Relaxed structures from a DFT study of Ge on La's site next to Si on La's site in La2O3 (P-3m1)

They can include metastable forms, forms that only their symmetry keeps from distorting, and reference structures, such as a clean host or a free molecule. Many lattices were held, and may come from another functional. Learned potentials proposed many of the starting structures, and made any amorphous part.

A supercell with the defect (1 Ge, 46 La, 72 O and 1 Si atoms, charge -1, net moment 1 μB), relaxed in HSE06:
120
Lattice="0 13.6321 0 11.8057 -6.816 0 0 -6.816 -12.254" pbc="T T T"
O 7.848 -6.42 -12.211
O 2.35 -3.631 -12.237
O 9.818 -3.373 -12.231
O 5.52 3.216 -12.192
O 0.061 0.282 -12.124
O 0.021 6.775 -12.122
O 9.844 -10.608 -11.926
La 9.863 -8.057 -10.9
La 11.777 -11.395 -10.802
La 5.906 -7.949 -10.78
La 1.929 -1.113 -10.804
La 7.909 2.28 -10.777
La 11.786 -4.596 -10.735
La 3.957 -4.524 -10.749
La 7.896 -4.549 -10.748
La 5.864 -1.083 -10.736
La 9.903 -1.142 -10.738
La 3.914 2.281 -10.707
La 1.941 5.661 -10.714
O 7.873 -9.046 -10.155
O 2.028 -5.74 -10.072
O 9.831 -5.75 -10.067
O 0.015 -2.278 -10.137
O 3.932 -2.23 -10.085
O 7.846 -2.184 -10.123
O 0.026 4.532 -10.055
O 5.922 -5.702 -10.031
O 9.829 1.049 -9.988
O 1.961 1.098 -10.011
O 5.877 1.115 -10.011
O 3.927 4.584 -10.027
O 9.849 -8.011 -8.365
O 5.914 -7.965 -8.288
O 0.011 -4.56 -8.292
O 11.799 -4.584 -8.263
O 3.918 -4.538 -8.285
O 9.861 -1.178 -8.302
O 1.925 -1.145 -8.3
O 5.885 -1.134 -8.263
O 7.88 2.31 -8.297
O 1.961 5.686 -8.251
O 7.891 -4.521 -8.213
O 3.916 2.287 -8.194
La 11.787 -9.114 -7.673
La 9.855 -5.756 -7.705
La 5.887 -5.689 -7.686
La 3.892 -2.272 -7.686
La 7.884 -2.223 -7.709
La 9.823 1.112 -7.659
La 5.926 1.163 -7.67
La 7.885 4.557 -7.679
La 1.969 7.953 -7.678
La 1.957 1.11 -7.63
La 0.005 4.502 -7.624
La 3.94 4.565 -7.639
O 7.908 -0.003 -6.218
O 7.884 -6.801 -6.137
O 11.724 -6.823 -6.082
O 1.968 -3.382 -6.093
O 5.825 -3.418 -6.135
O 9.893 -3.323 -6.067
O 3.947 -0.067 -6.131
O 11.745 -0.096 -6.065
O 5.939 3.405 -6.074
O 9.834 3.416 -6.095
O 1.911 3.487 -6.076
O 3.946 6.823 -6.093
La 7.837 -4.573 -4.852
La 5.789 -1.122 -4.828
La 9.888 -1.118 -4.666
La 1.985 5.68 -4.656
La 9.832 -7.898 -4.561
La 11.793 -4.573 -4.561
La 3.922 -4.537 -4.631
La 1.955 -1.154 -4.575
La 3.978 2.279 -4.625
La 7.877 2.305 -4.63
La 11.77 2.283 -4.585
La 5.903 5.701 -4.569
O 7.79 -2.272 -4.197
O 9.681 -5.59 -3.953
O 5.938 1.037 -3.985
O 2.024 1.132 -4.035
O 9.808 1.1 -3.973
O 3.935 4.553 -3.962
O 1.937 7.948 -3.995
O 5.976 -5.634 -3.939
O 3.961 -2.234 -3.936
O 7.874 4.583 -3.937
O 11.778 4.571 -3.925
O 0.01 4.526 -3.834
Si 7.728 -2.244 -2.516
O 0.013 1.978 -2.259
O 4.033 2.234 -2.265
O 3.876 9.068 -2.263
O 7.79 -3.853 -2.176
O 6.292 -1.492 -2.222
O 9.007 -1.305 -2.188
O 7.909 2.314 -2.244
O 11.738 2.326 -2.192
O 1.93 5.623 -2.159
O 5.892 5.711 -2.153
O 1.983 -1.139 -2.144
O 9.817 5.786 -2.119
Ge 0.099 5.115 -1.982
La 2.009 1.18 -1.556
La 9.786 -5.444 -1.528
La 3.974 -2.331 -1.491
La 9.796 1.03 -1.546
La 6.02 1.074 -1.531
La 3.949 4.466 -1.509
La 7.871 4.571 -1.52
La 11.775 4.594 -1.506
La 1.883 7.986 -1.54
La 5.856 8.046 -1.489
O 4.21 -0.123 -0.139
O 5.912 3.368 -0.061
O 7.769 7.083 -0.116
O 3.93 6.858 -0.005
O 2.002 10.2 -0.034
